Simulation summary

PBEsol+DMFT predicts that N substituting for C in V4ZnGeC2 (P-6m2) (1 in 8) has a max. long-lived d moment (PM state) of 0.189 Bohr magnetons and a largest instantaneous d-shell magnetic moment of 1.841 Bohr magnetons. PBEsol+DMFT gives MnPd2Ga(100) surface (I4/mmm) (4.0 Å film) a max. long-lived d moment (PM state) of 4.141 Bohr magnetons and a largest instantaneous d-shell magnetic moment of 4.197 Bohr magnetons. PBEsol+DMFT predicts that the (10-10) surface of Ti2NiAl3 (P63/mmc) (4.4 Å film) has a max. long-lived d moment (PM state) of 0.518 Bohr magnetons, a largest instantaneous d-shell magnetic moment of 1.717 Bohr magnetons and a QP mass enhancement of 1.431. PBEsol+DMFT gives a neutral silicon vacancy (4-fold site) in CaZrFe4Si4 (P4/mmm) (40-atom cell) a max. long-lived d moment (PM state) of 1.148 Bohr magnetons and a largest instantaneous d-shell magnetic moment of 2.014 Bohr magnetons. PBEsol+DMFT gives ZrNbAl4 (F-43m) a max. long-lived d moment (PM state) of 0.086 Bohr magnetons and a largest instantaneous d-shell magnetic moment of 1.745 Bohr magnetons. PBEsol+DMFT gives Co2CuPtNi3 (P-1) a max. long-lived d moment (PM state) of 1.139 Bohr magnetons, a largest instantaneous d-shell magnetic moment of 1.713 Bohr magnetons and a QP mass enhancement of 2.514. PBEsol+DMFT gives Hf2ZrTiS8 (P3m1) a max. long-lived d moment (PM state) of 0.000 Bohr magnetons and a largest instantaneous d-shell magnetic moment of 1.381 Bohr magnetons. PBEsol+DMFT gives BaFeRhP2 (I-4m2) a max. long-lived d moment (PM state) of 0.204 Bohr magnetons, a largest instantaneous d-shell magnetic moment of 1.752 Bohr magnetons and a QP mass enhancement of 1.214. PBEsol+DMFT gives MnCo2Al (P4/mmm) a max. long-lived d moment (PM state) of 3.233 Bohr magnetons and a largest instantaneous d-shell magnetic moment of 3.458 Bohr magnetons. PBEsol+DMFT gives Cd2InVAs4 (I-4) a max. long-lived d moment (PM state) of 0.104 Bohr magnetons and a largest instantaneous d-shell magnetic moment of 1.812 Bohr magnetons. PBEsol+DMFT gives Sc2Co3In (P6_3/mmc) a max. long-lived d moment (PM state) of 0.401 Bohr magnetons, a largest instantaneous d-shell magnetic moment of 1.486 Bohr magnetons and a QP mass enhancement of 1.617. PBEsol+DMFT predicts that TiVZn4 (P4/mmm) has a max. long-lived d moment (PM state) of 0.463 Bohr magnetons, a largest instantaneous d-shell magnetic moment of 2.017 Bohr magnetons and a QP mass enhancement of 1.433.